Computed values

r2SCAN+rVV10 gives CsPaSe2 (No. 11) a density of states at the Fermi level of 0.50 per eV per atom.

r2SCAN predicts that Sc4PdAl3 (No. 123) has a density of states at the Fermi level of 0.37 per eV per atom.

r2SCAN predicts that SrNiZn2 (No. 166) has a density of states at the Fermi level of 0.51 per eV per atom.

r2SCAN gives ordered ScHf0.5Zr0.5N2 (No. 10) a density of states at the Fermi level of 0.23 per eV per atom.

r2SCAN gives Mg4Pd2PtAu (No. 166) a density of states at the Fermi level of 0.31 per eV per atom.

r2SCAN predicts that Pd2Au5In4 (P2/m) has a density of states at the Fermi level of 0.22 per eV per atom.

r2SCAN predicts that Sr4Sn2N (No. 141) has a density of states at the Fermi level of 0.36 per eV per atom.

r2SCAN predicts that Sr2Al2Si3 (No. 12) has a density of states at the Fermi level of 0.36 per eV per atom.

r2SCAN predicts that RhPdGa2 (No. 123) has a density of states at the Fermi level of 0.42 per eV per atom.

r2SCAN gives Ni2InSn2 (No. 59) a density of states at the Fermi level of 0.29 per eV per atom.

r2SCAN predicts that Ti2NiB2 (No. 127) has a density of states at the Fermi level of 0.55 per eV per atom.

r2SCAN predicts that TaFe2Pd (No. 123) has a density of states at the Fermi level of 0.46 per eV per atom.

r2SCAN gives CaZr2Ni9 (No. 166) a density of states at the Fermi level of 0.86 per eV per atom.

r2SCAN gives Ba3Ge2Bi (No. 26) a density of states at the Fermi level of 0.46 per eV per atom.

r2SCAN predicts that La2PdGe (No. 38) has a density of states at the Fermi level of 0.33 per eV per atom.

r2SCAN predicts that Ti3NbIn (No. 63) has a density of states at the Fermi level of 0.90 per eV per atom.

r2SCAN predicts that Mg2ZrIn4 (No. 139) has a density of states at the Fermi level of 0.26 per eV per atom.

r2SCAN gives Ti4Sb2N (No. 139) a density of states at the Fermi level of 0.66 per eV per atom.

r2SCAN gives La2Co15Cu2 (No. 166) a density of states at the Fermi level of 0.73 per eV per atom.

r2SCAN+rVV10 gives orthorhombic PdSe2 a density of states at the Fermi level of 0.042 per eV per atom.

r2SCAN predicts that NiPd6Cu2 (No. 69) has a density of states at the Fermi level of 0.62 per eV per atom.

r2SCAN predicts that MgTa2Ru5B2 (No. 127) has a density of states at the Fermi level of 0.51 per eV per atom.

r2SCAN gives MgZrZnGa (Pmmm) a density of states at the Fermi level of 0.35 per eV per atom.

r2SCAN predicts that CrAlB (Cmcm) has a density of states at the Fermi level of 0.27 per eV per atom.